Calculated properties

[PBEsol] SrNbSbO6 in Cm: bulk modulus = 88 GPa